Calculated properties

## Mg2GeS4 in Pnma
DFT (r2SCAN) results
E_f: -1.17 eV/atom

## Sc3AlO2 in P63/mmc
DFT (PBEsol) results
shear modulus: 85 GPa
modulus of elasticity: 210 GPa

## Fm-3m SrO(100) on R-3m RbLaO2(10-14)
r²SCAN+rVV10 with HSE06 band edges results
Ev(SrO) - Ev(RbLaO₂): 0.188 eV
Ec(SrO) - Ec(RbLaO₂): 0.217 eV

## Al₃Pt gate electrode on HfSiO₄
r²SCAN with HSE06 band edges results
remark: a learned potential made the glass; doubtful
barrier height ΦBp: 4.78 eV

## Si (110) (Fd-3m) on top of LaAlO₃ (110) (Pm-3m)
r²SCAN+rVV10 results
work of separation: 2.06 J m⁻²
shortest interfacial contact distance: 1.75 Å
interface dipole: 2.40 eV

## TaS₂ (0001) (P6₃/mmc) on top of CuAl₂ (110) (I4/mcm)
r²SCAN+rVV10 results
work of separation: 1.22 J m⁻²
shortest interfacial contact distance: 2.33 Å
contact potential across the interface: 1.54 eV

## Sr₃Pt gate electrode on ZrO₂
DFT (r2SCAN) results
remark: a learned potential made the glass
Φm of the separated electrode: 2.61 eV

## Fm-3m Ar(100) on I4/mmm RbAgO(110)
r²SCAN+rVV10 results
work of separation: 0.128 J m⁻²
shortest interfacial contact distance: 3.43 Å
interface dipole: -0.0787 eV

## film of KBr (100) (Fm-3m) on CdSe (11-20) (P6₃mc)
r²SCAN+rVV10 with HSE06 band edges results
Ev(KBr) - Ev(CdSe): -1.13 eV
Ec(KBr) - Ec(CdSe): 2.93 eV

## I4/mcm CuAl2(101) on Fm-3m MgO(100)
r²SCAN+rVV10 results
remark: this method failed a lab check: work of separation
work of separation: 0.717 J m⁻²

## Mg₅Al₂Te₈ in No. 119
r²SCAN+rVV10 results
shear modulus: 15 GPa
modulus of elasticity: 39 GPa

## Sc6Zn2N in Fm-3m
DFT (r2SCAN) results
atomic volume: 18.9 Å^3/atom